Computed values

Na2ZnSnSe4 in I-42m, at 2 GPa
functional: revTPSS
volume: 22.2 Å³ per atom